DFT results

Within optB88-vdW//r²SCAN+rVV10, the reaction O-H* + HfCp2Cl2 → O-Hf(C5H5)Cl2* + CpH (HfCp2Cl2 = dichlorobis(cyclopentadienyl)hafnium) on a-SiO$_2$ slab with 4.1 surface OH per nm² (in-plane cell area 1.45 nm²) (remark: r2SCAN+rVV10 missed its lab check on barriers; a higher saddle may lie on the way; one patch of a glass that a learned potential made; the slab has a lower form) is found to have an E$_{TS}$ relative to the separated reactants of -0.09 eV.
Within r²SCAN+rVV10, the reaction O-H* + HfCl4 → O-HfCl3* + HCl at a full inhibitor layer of butanethiol (bound by BuSH + OH* → C4H9S* + H2O; 3.3 per nm²), less one molecule per cell, on a-HfO$_2$ slab with 6.7 surface OH per nm² (in-plane cell area 1.19 nm²) (remark: not checked against measurements; an unconfirmed saddle; one patch of a glass that a learned potential made) is found to have an E$_{TS}$ relative to the separated reactants of -0.85 eV, an activation barrier from the adsorbed state of 0.86 eV and an inhibitor-induced shift in transition-state energy (inhibited minus uninhibited surface, each at its best site) of 0.80 eV.
The reaction Hf(NMe2)4 → Hf(NMe2)3* + NMe2* (Hf(NMe2)4 = tetrakis(dimethylamido)hafnium) at a full inhibitor layer of 3-hexyne (bound by hexyne → C6H9* + ½ H2; 2.7 per nm²) on bare (111) face of copper (in-plane cell area 1.48 nm²) was studied in rev-vdW-DF2//r²SCAN+rVV10 (remark: not checked against measurements; an unconfirmed saddle), where its E$_{TS}$ relative to the separated reactants equals 1.64 eV and its activation barrier from the adsorbed state equals 2.19 eV.
The reaction Si-N + H2O → Si-OH + H-N of one molecule with one Si-N bond in Si$_4$O$_5$N$_2$ (amorphous) (for one typical Si–N bond of length 1.76 Å, Si bound to 3 O and 1 N, departing N bound to 3 Si, Si–N–Si angles of 111° and 119° to this bond) was studied in r²SCAN on r²SCAN+rVV10 geometries (remark: barely checked against measurements; a learned potential made the glass; probably about 0.2 eV too low, to judge by coupled cluster on molecules; the highest of 2 saddles), where its transition-state energy relative to the gas-phase molecule and pristine glass equals 1.68 eV and its energy barrier relative to the most stable pre-reaction complex at the bond equals 1.83 eV.
The reaction O-[C3H9Si]* + Ru(EtCp)2 → O-Ru(EtCp)* + [C3H9Si]EtCp (Ru(EtCp)2 = bis(ethylcyclopentadienyl)ruthenium) at a full inhibitor layer of (dimethylamino)trimethylsilane (bound by SiMe3(NMe2) + H* → SiC3H9* + C2H7N; 2.7 per nm²), less one molecule per cell, on a-Al$_2$O$_3$ slab with 7.2 surface OH per nm² (in-plane cell area 1.11 nm²) was studied in ωB97M-V//r²SCAN+rVV10 (remark: not checked against measurements; one patch of a glass that a learned potential made; the slab has a lower form), where its E$_{TS}$ relative to the separated reactants equals 2.77 eV, its activation barrier from the adsorbed state equals 3.84 eV, its reaction energy with the products still adsorbed, referenced to the separated reactants equals 2.67 eV and its E(separated products) − E(separated reactants) equals 3.76 eV.
The reaction O-H* + Mo(NMe2)4 → O-Mo(NMe2)3* + HNMe2 (Mo(NMe2)4 = tetrakis(dimethylamido)molybdenum) on TiN(111) + 1 ML O (next-layer N sites) + 1/3 ML H (on O) (in-plane cell area 0.93 nm²) was studied in r²SCAN+rVV10 (remark: this method missed its lab check on barriers; from a constrained structure, not a true saddle), where its E$_{TS}$ relative to the separated reactants equals -1.08 eV.
Within r²SCAN+rVV10, the reaction B-C + H2 → B-H + H-C of one molecule with one B-C bond in amorphous SiBCN network in which 8% of the atoms are hydrogen (simulation cell Si$_{28}$B$_{24}$N$_{54}$C$_8$H$_{10}$) (attack at B bearing 1 N and 2 C, at one 1.72 Å bond selected for a low-energy TS, leaving C attached to 4 B with its other bonds at 87°, 109° and 119° to this one) (remark: barely checked against measurements; the glass is a bond-switching model; other bonds change too; this glass's gap and easiest reactions may be those of defects; probably about 0.2 eV too low, to judge by coupled cluster on molecules) is found to have a transition-state energy relative to the gas-phase molecule and pristine glass of 0.45 eV and an energy barrier relative to the most stable pre-reaction complex at the bond of 0.61 eV.
Within r²SCAN on r²SCAN+rVV10 geometries, the reaction Ge-S + H2O → Ge-OH + H-S of one molecule with one Ge-S bond in amorphous GeS2 (mean over 3 typical bonds) (remark: barely checked against measurements; a learned potential made the glass; probably about 0.2 eV too low, to judge by coupled cluster on molecules; a higher saddle may lie on the way; at some sites a higher saddle may lie on the way) is found to have a transition-state energy relative to the gas-phase molecule and pristine glass of 0.94 eV.
The reaction Si-H + HF → Si-F + H2 of one molecule with one Si-H bond in hydrogenated amorphous SiCN with 39 atomic percent hydrogen (simulated as Si$_{36}$N$_{22}$C$_{28}$H$_{54}$) (one representative 1.49 Å bond, attacked Si coordinated by 1 H and 3 C, leaving H by 1 Si) was studied in r²SCAN on r²SCAN+rVV10 geometries (remark: barely checked against measurements; the glass is a bond-switching model; probably about 0.2 eV too low, to judge by coupled cluster on molecules), where its transition-state energy relative to the gas-phase molecule and pristine glass equals 1.29 eV and its energy barrier relative to the most stable pre-reaction complex at the bond equals 1.58 eV.
The reaction HfCl4 → HfCl3* + Cl* at a full inhibitor layer of ethanol (bound by EtOH → C2H5O* + ½ H2; 5.9 per nm²), less one molecule per cell, on bare (110) face of molybdenum (in-plane cell area 1.54 nm²) was studied in rev-vdW-DF2//r²SCAN+rVV10 (remark: not checked against measurements; from a constrained structure, not a true saddle; the inhibitors move aside, over an unknown barrier; the reference layer relaxed to a lower form; the top may be a constrained point on the way into the layer), where its E$_{TS}$ relative to the separated reactants equals 0.35 eV and its inhibitor-induced shift in transition-state energy (inhibited minus uninhibited surface, each at its best site) equals 3.19 eV.
Within rev-vdW-DF2//r²SCAN+rVV10, the reaction N-[C3H7Cl2Si]* + HfCp(NMe2)3 → N-Hf(C5H5)(NMe2)2* + [C3H7Cl2Si]NMe2 (HfCp(NMe2)3 = (cyclopentadienyl)tris(dimethylamido)hafnium) at a full inhibitor layer of trichloro(propyl)silane (bound by Si(nPr)Cl3 + H* → SiC3H7Cl2* + HCl; 2.6 per nm²), less one molecule per cell, on amorphous Si$_3$N$_4$, surface groups: 4.3 NH$_2$/nm² + 4.3 NH/nm² (in-plane cell area 1.16 nm²) (remark: not checked against measurements; from a constrained structure, not a true saddle; its edge-sharing tetrahedra may be unusually reactive; one patch of a glass that a learned potential made; the slab has a lower form) is found to have an E$_{TS}$ relative to the separated reactants of 3.14 eV and an activation barrier from the adsorbed state of 3.80 eV.
Within rev-vdW-DF2//r²SCAN+rVV10, the reaction O-H* + Hf(NMe2)4 → O-Hf(NMe2)3* + HNMe2 (Hf(NMe2)4 = tetrakis(dimethylamido)hafnium) at a full inhibitor layer of aniline (bound by aniline + OH* → C6H6N* + H2O; 4.2 per nm²), less one molecule per cell, on Cu$_2$O(100) surface bearing 5.6 bridging OH groups per nm², representing the native oxide of copper (in-plane cell area 1.43 nm²) (remark: not checked against measurements) is found to have an E$_{TS}$ relative to the separated reactants of 0.82 eV, an activation barrier from the adsorbed state of 1.59 eV, a reaction energy with the products still adsorbed, referenced to the separated reactants of 0.54 eV and an E(separated products) − E(separated reactants) of -0.04 eV.